one bromine atom on free-standing monolayer hexagonal BN with a B monovacancy whose 3 surrounding atoms are replaced by O
functional: r2SCAN+rVV10
remark: bonds of the sheet break open; the atom probably desorbs more easily than it passes
zero-point energy correction to the permeation barrier from the adsorption site: 0.02 eV

reconstructed amorphous SiO2 with F, one impact of a neutral 50 eV Ar atom, incidence along the surface normal, impact parameter 0.56 Å with respect to F at 1.4 Å depth and 0.92 Å with respect to Si at 2.3 Å depth, surface temperature 0 K, depth counted downward from the top host atom
functional: r2SCAN molecular dynamics
remark: one trajectory, not a mean; a learned potential made the glass
ΔE_pot at 0.8 fs: -0.02 eV
ΔE_pot at 5 fs: 0.14 eV
ΔE_pot at 9.2 fs: 2.02 eV
ΔE_pot at 13.7 fs: 12.19 eV
ΔE_pot at 15.7 fs: 15.85 eV
ΔE_pot at 19.9 fs: 10.21 eV

vapor-phase conversion of WBr5 to W(CH3CH(CH3)O)Br4 by protonolysis with CH3CH(CH3)OH (byproduct HBr)
functional: transition-state theory with Eckart tunneling on PBE0-D3(BJ)//ωB97X-D3(BJ)
remark: the same calculation in ωB97M-V missed its lab check on rates; overstated, as the saddle lies below the reactants; strong spin-orbit coupling is left out
log10 k at 100 °C (high-pressure limit, k in cm³ molecule⁻¹ s⁻¹): -14.1
log10 k at 200 °C (high-pressure limit, k in cm³ molecule⁻¹ s⁻¹): -14.5
log10 k at 300 °C (high-pressure limit, k in cm³ molecule⁻¹ s⁻¹): -14.8
log10 k at 400 °C (high-pressure limit, k in cm³ molecule⁻¹ s⁻¹): -14.9

ZnInGaO4 (indium gallium zinc oxide) (R3m), O-site As, direction-averaged, ordered crystal model, O site in a 1 Ga/3 Zn coordination shell, defect charge q = -1, N_def = 1×10^20 cm^-3, phonon-electron scattering omitted
functional: PBEsol (partly with r2SCAN force constants) + T-matrix and Boltzmann transport
remark: the same calculation in r2SCAN missed its lab check on dopants that give free carriers; the defect's scattering is probably a little low; the change in the bonds probably reaches beyond the atoms calculated; the real, disordered material conducts heat much less well
lattice thermal conductivity (LTC) at T = 200 K: 24.9 W/(m·K)
lattice thermal conductivity (LTC) at T = 400 K: 12.0 W/(m·K)
lattice thermal conductivity (LTC) at T = 600 K: 8.16 W/(m·K)